Computed values

zircon (ZrSiO₄), defect pair of Y on the Zr site and Y on the Zr site, charge -1, spin 1/2, about Cs symmetry, nucleus: Zr with 8 O at 2.12 to 2.30 Å, 4.1 Å from the atom with the most spin | HSE06 (remark: the isotropic part is numerically unsure by about 3 MHz; the isotropic part lacks core polarization) | isotropic hyperfine parameter a for zirconium-91: 1.51 MHz
monoclinic ZrO2 [P21/c], Cr on Zr's site, charge 0, spin 1, about C1 symmetry, nucleus: Zr with 7 O at 2.04 to 2.28 Å, 3.1 Å from the atom with the most spin | DD-PBE0 on HSE06 geometries (remark: hardly checked against measurements for such a metal; the isotropic part is numerically unsure by about 3 MHz; the isotropic part lacks core polarization) | isotropic hyperfine parameter a for zirconium-91: -10.1 MHz
hafnia [Pca2₁, no. 29], defect pair of Zr on the Hf site and Y on the Hf site, charge 0, spin 1/2, about C1 symmetry, nucleus: Zr with 7 O at 2.04 to 2.25 Å, part of the defect, 4.38 Å from the atom with the most spin | PBEsol on HSE06 geometries (remark: the isotropic part is numerically unsure by about 3 MHz; the electron may be partly the host's own; the isotropic part lacks core polarization) | isotropic hyperfine parameter a for zirconium-91: 0.48 MHz
HfZrO4 [Pc], Y on Zr's site next to interstitial H, polar orthorhombic phase, Hf and Zr in alternate (001) planes, charge -1, spin 1/2, about C1 symmetry, nucleus: Zr with 7 O at 2.04 to 2.31 Å, 3.55 Å from the atom with the most spin | DD-PBE0 on HSE06 geometries (remark: hardly checked against measurements for such a metal; this charge is never the stable one; much of the isotropic part may be the PAW potential's error; the isotropic part is numerically unsure by about 3 MHz; the orbital term is left out, and may be large; the isotropic part lacks core polarization) | isotropic hyperfine parameter a for zirconium-91: -10.3 MHz
α-aluminum oxide [R-3c, no. 167], defect pair of H at an interstitial site and Zr on the Al site, charge -1, spin 1/2, about C1 symmetry, nucleus: Zr with 1 H at 1.77 Å and 6 O at 2.07 to 2.22 Å, part of the defect and with the most spin | HSE06 (remark: hardly checked against measurements for such a metal; much of the isotropic part may be the PAW potential's error; the isotropic part is numerically unsure by about 3 MHz; the orbital term is left out, and may be large; the isotropic part lacks core polarization) | isotropic hyperfine parameter a for zirconium-91: 131 MHz
cubic yttria [Ia-3, no. 206], defect pair of Zr on the Y site and Zr on the Y site, charge -1, spin 1/2, on the Y site with 6 O at a mean 2.28 Å and the Y site with 6 O at a mean 2.28 Å, about C1 symmetry, nucleus: Zr with 6 O at 2.16 to 2.26 Å, part of the defect and with the most spin | r²SCAN on HSE06 geometries (remark: hardly checked against measurements for such a metal; much of the isotropic part may be the PAW potential's error; the isotropic part is numerically unsure by about 3 MHz; the orbital term is left out, and may be large; the isotropic part lacks core polarization; in a test radical the isotropic part was over 25% off the all-electron value) | isotropic hyperfine parameter a for zirconium-91: -68.8 MHz
A-type lanthana, Zr on the La site, charge 0, spin 1/2, about Cs symmetry, nucleus: Zr with 5 O at 2.06 to 2.17 Å, part of the defect and with the most spin | DD-PBE0 on HSE06 geometries (remark: hardly checked against measurements for such a metal; this charge is never the stable one; much of the isotropic part may be the PAW potential's error; the isotropic part is numerically unsure by about 3 MHz; the orbital term is left out, and may be large; the isotropic part lacks core polarization) | isotropic hyperfine parameter a for zirconium-91: -38.5 MHz
α-quartz silicon dioxide [P3₂21, no. 154], defect pair of Zr on the Si site and C on the O site, charge +1, spin 1/2, about C1 symmetry, nucleus: Zr with 5 O at 1.89 to 2.58 Å and 1 C at 2.13 Å, part of the defect, 2.13 Å from the atom with the most spin | r²SCAN on HSE06 geometries (remark: a lower, rearranged state exists; the isotropic part is numerically unsure by about 3 MHz; the isotropic part lacks core polarization; in a test radical the isotropic part was over 25% off the all-electron value) | isotropic hyperfine parameter a for zirconium-91: 19.2 MHz